| Crystal | Symmetry | System | Theory | Remark | Result |
|---|---|---|---|---|---|
| the aqueous oxidation of the Si-Si bond of Si(SiH3)3-SiH3 (a cluster model of silicon) by peracetic acid with HF | - | 3 further explicit waters, etchant at 1 mol/L, its parts already together, multistep oxidation | PBE0-D3(BJ)/SMD//B3LYP-D4 | this method missed its lab check | Gibbs energy barrier at 25 °C (largest rise from the reactants or any minimum reached first) 104.7 kJ/mol; log10 of the Eyring rate per bond in s⁻¹ (25 °C, 1 mol/L of preassociated etchant) -5.5 |
| cubic boron nitride | - | C_{B}-O_{N} pair, charge -1, spin 1/2, about Cs symmetry, nucleus: B with 4 N at 1.52 to 1.59 Å, 2.11 Å from the atom with the most spin, mean of 2 alike | DD-PBE0 on HSE06 geometries | - | isotropic ¹¹B hyperfine coupling a 11.0 MHz; axial ¹¹B hyperfine coupling b (A∥ = a + 2b) 1.06 MHz; quadrupole coupling eQVzz/h of ¹¹B 0.33 MHz; net spin on the atom (in its Voronoi cell) 0.014 electrons |
| (0001) twin boundary in WC-type TaN | - | stretched perpendicular to the GB plane at 0 K, in-plane lattice parameters fixed, bicrystal of 16 sites, 2.9 Å minimum width, GBs 11 Å apart, energy cutoff of 520 eV, strain measured from the undoped bicrystal length, tension taken as positive | r2SCAN | - | normal stress (at 18% strain) 83.6 GPa; normal stress (at 18.75% strain) 82.9 GPa; normal stress (at 19.5% strain) 82.1 GPa |
| baddeleyite-type hafnium(IV) oxide | - | C_{O}-In_{Hf} pair, energetically preferred configuration in each charge state | DD-r²SCAN | the supercell may bias an open shell's anisotropy; not checked against measurements | lowest principal value of the elastic dipole (positive if it expands the crystal) (charge 0) 3.3 eV; middle principal value of the elastic dipole (positive if it expands the crystal) (charge 0) 8.1 eV; highest principal value of the elastic dipole (positive if it expands the crystal) (charge 0) 19.1 eV |
| anatase-phase TiO2 (space group I41/amd) with 3.12% of the Ti atoms replaced by W (9.1×10²⁰ cm⁻³) | - | periodic charge-neutral doping, pristine r2SCAN lattice constants, SOC not included | LAK on r²SCAN geometries | not checked against measurements | share of the conduction band edge on W 6.8 %; spin splitting of the conduction band edge (minority minus majority) 0.084 eV |
| amorphous InGaZnO4 quenched at 3 K/ps | - | Ga atom (bonded to 4 O; 3.85 Å from the defect) at an O vacancy (charge +2; the missing O was bonded to 1 In and 1 Ga; nearest metals In at 2.3 Å, Zn at 2.9 Å, Ga at 3.1 Å, In at 3.2 Å and In at 3.3 Å) | r2SCAN | such values missed their lab check; a learned potential made the glass; includes a lasting rearrangement of the glass | quadrupole coupling C_Q of ⁷¹Ga -20.7 MHz; field-gradient asymmetry η 0.24 |
| Na-doped polar orthorhombic HfO2 (Pca2₁) with Na on 6.25% of cation sites and charge-compensating vacancies on 4.69% of O sites | - | σ = 0, Hf30Na2O61 SQS (one configuration), monodomain, direction 1 = longest axis, direction 3 = +P defined from the fluorite structure | HSE06 | not checked against measurements; the polar phase is strongly distorted | piezoelectric constant d31 4.3 pm/V; piezoelectric constant d32 -4.2 pm/V; piezoelectric constant d15 3.6 pm/V; piezoelectric constant d24 10.9 pm/V |
| Rh(100) with adsorbed cyclo-CCCH2CHCHCHCHCH | - | - | r²SCAN+rVV10//rev-vdW-DF2 | the same calculation in rev-vdW-DF2 missed its lab check | formation energy (against CH4(g) and H2(g)) 7.63 eV |
| amorphous gallium zinc oxide with an atomic Ga:Zn ratio of 2:1 | - | O atom (bonded to 1 Ga and 2 Zn; 3.08 Å from the defect) at an O vacancy holding one H (charge +1; as H on metal; the missing O was bonded to 2 Ga and 1 Zn; nearest metals Ga at 1.9 Å, Zn at 2.0 Å, Ga at 2.5 Å, Ga at 2.5 Å and Zn at 3.5 Å) | LAK on r²SCAN geometries | such values missed their lab check; a learned potential made the glass; includes a lasting rearrangement of the glass | quadrupole coupling C_Q of ¹⁷O 3.79 MHz |
| corundum (aluminum(III) oxide) | - | Si_{Al}-Zr_{Al} pair, charge -1, spin 1/2, about C1 symmetry, nucleus: O with 4 Al at 1.88 to 1.97 Å, 3.42 Å from the atom with the most spin | PBEsol on HSE06 geometries | this charge is never the stable one | isotropic ¹⁷O hyperfine coupling a -35.8 MHz; axial ¹⁷O hyperfine coupling b (A∥ = a + 2b) -1.42 MHz; quadrupole coupling eQVzz/h of ¹⁷O 2.15 MHz; net spin on the atom (in its Voronoi cell) 0.026 electrons |
| N(ads) on Mo(110) with an existing (CH3)3CN coverage of 2.9 nm⁻² | - | lateral cell area: 1.75 nm² | optB88-vdW//rev-vdW-DF2 | the same calculation in rev-vdW-DF2 missed its lab check on clean surfaces; the clean surface's cell may differ in width | change in adsorption energy from the clean surface (positive if weaker) -0.09 eV |
| Mo3Al | Pm-3n | interstitial C, most stable site, C next to 4 Mo and 2 Al, C taken from CH4 with release of H2 | r²SCAN+rVV10 on rescaled r²SCAN geometries | not checked against measurements | solution energy (without zero-point energy) 3.83 eV; solution energy (with zero-point energy from r2SCAN) 3.27 eV |
| the reaction NH3* → NH2* + H* on Ru(10-15) precovered with 1.2 dmbd per nm² | - | 1.69 nm² cell, dmbd: 2,3-dimethylbutadiene | harmonic transition-state theory on RPBE//rev-vdW-DF2 | any barrier to entering the layer is left out | log10 of the reaction probability per collision from the gas (300 °C, if the layer doesn't block it) -3.6 |
| sinoite (disilicon dinitride oxide) | - | Al_{Si}-Al_{Si} pair, charge +1, spin 3/2, about C1 symmetry, nucleus: Si with 1 O at 1.61 Å and 3 N at 1.70 to 1.77 Å, 3.51 Å from the atom with the most spin | r²SCAN on HSE06 geometries | the isotropic part lacks core polarization | isotropic ²⁹Si hyperfine coupling a 8.12 MHz; axial ²⁹Si hyperfine coupling b (A∥ = a + 2b) -0.14 MHz |
| layered hexagonal ZnO with Y donors on 4.17% of the cation sublattice and compensating metal-site vacancies on 2.08% of it, flat layers imposed | - | σ = 0, single SQS configuration, Zn45Y2O48 | LDA | not checked against measurements | energy relative to the wurtzite phase 124.9 meV per formula unit |
| hexagonal lanthanum sesquioxide | - | Zr_{La}-O_{i} pair, energetically preferred configuration in each charge state | r2SCAN | not checked against measurements | lowest principal value of the elastic dipole (positive if it expands the crystal) (charge -1, Fermi level at the valence band top) 2.0 eV; middle principal value of the elastic dipole (positive if it expands the crystal) (charge -1, Fermi level at the valence band top) 2.0 eV; highest principal value of the elastic dipole (positive if it expands the crystal) (charge -1, Fermi level at the valence band top) 7.4 eV |
| monoclinic zirconium(IV) oxide | - | N_{O}-Sc_{Zr} pair, energetically preferred configuration in each charge state | r2SCAN | the pair may not be bound; not checked against measurements | lowest principal value of the elastic dipole (positive if it expands the crystal) (charge -2, Fermi level at the valence band top) 0.5 eV; middle principal value of the elastic dipole (positive if it expands the crystal) (charge -2, Fermi level at the valence band top) 1.5 eV; highest principal value of the elastic dipole (positive if it expands the crystal) (charge -2, Fermi level at the valence band top) 10.0 eV |
| molybdenum monocarbide | #187 | osmium diffusion via vacancies, substitutional on the C site, paired with a C vacancy, chemical potentials limited by the elemental phases or spontaneous vacancy formation, competing compounds neglected | optB86b-vdW on r²SCAN geometries | the same calculation in r2SCAN missed its lab check; diffusion in real samples may be far faster | activation energy of diffusion with equilibrium vacancies (Mo-rich) 3.44 eV; activation energy of diffusion with equilibrium vacancies (C-rich) 3.89 eV |
| amorphous indium gallium oxide with an atomic In:Ga ratio of 3:1 | - | O atom (bonded to 4 In; 3.96 Å from the defect) at interstitial H (charge +1; as a hydroxyl; nearest metals In at 2.6 Å, In at 2.6 Å, In at 2.6 Å, In at 2.8 Å and In at 3.2 Å) | r2SCAN | such values missed their lab check; a learned potential made the glass; includes a lasting rearrangement of the glass; the sign means little, as η is near 1 | quadrupole coupling C_Q of ¹⁷O 1.33 MHz; field-gradient asymmetry η 0.93 |
| CH3CH(CH3)OH/Ir(111) with 1.9 EtCp nm⁻² preadsorbed | - | lateral cell area: 1.61 nm² | r²SCAN+rVV10//rev-vdW-DF2 | the same calculation in rev-vdW-DF2 missed its lab check on clean surfaces; the clean surface's cell may differ in width; it binds differently on the clean surface | change in adsorption energy from the clean surface (positive if weaker) 0.23 eV |
| bixbyite yttrium sesquioxide | - | Al_{Y}-F_{O} pair, charge 0, C1 symmetry, local vibrational mode: the 2nd highest of 2, mostly of atoms other than the defect's Al and F | r2SCAN | its lab check passed, but had no case like this; may lie within the host's longitudinal optical band | harmonic wavenumber 638 cm-1 |
| α-cristobalite SiO2(101) with a single-silanol density of 4.9 nm⁻² | - | band of the bend of OH bonded to Si (one mode per cell) at the reacting site before the step O-HfCl(OH)2* + H2O → O-Hf(OH)3* + HCl (earlier: HfCl4 binds at O-H and loses Cl as HCl, then H2O replaces the grafted group's Cl with OH, releasing HCl (twice)), A_cell = 1.6 nm² | r²SCAN+rVV10 | - | share of the named motion in the band 77 % |
| reaction HOCl + Si(SiH3)4 → HCl + Si(SiH3)3(OSiH3) in aqueous solution | - | 1 M in pure H2O, no dissociation, no explicit solvent waters | DLPNO-CCSD(T)/CBS//B3LYP-D4 plus ωB97M-V/SMD solvation | checked against only a few measurements | Gibbs energy of reaction at 25 °C -381.2 kJ/mol |
| Ga on Hf's site near the interface of amorphous HfO2 on amorphous InGa3Zn2O8 | - | 6.1 Å into the amorphous HfO2 from interface 1, at a site bonded to 7 O | HSE06 | one site in one model; a metastable level; includes a wider rearrangement of the stack; involves a charge at which the stack's own anions bond to each other; this method missed its lab check; includes rebonding | mass-weighted displacement ΔQ between the charge states (+1/0) 9.2 amu^½ Å |